First-principles data

* solid Tl(diglyme)(hfac), molecular crystal, space group Pnma, 4 formula units per primitive cell: rev-vdW-DF2 (remark: this method missed its lab check on differences between like compounds) ΔZPE of sublimation -2.2 kJ mol⁻¹
* sublimation Ag4(C10H17N2)4(s) → Ag4(C10H17N2)4(g) (C10H17N2 has SMILES CC1(C)CC2CC(C)(C)[N-]C2=N1), molecular crystal, space group Fddd, 2 formula units per primitive cell, an ordered model of a disordered crystal: rev-vdW-DF2 (remark: this method missed its lab check on differences between like compounds) ΔZPE of sublimation -5.8 kJ mol⁻¹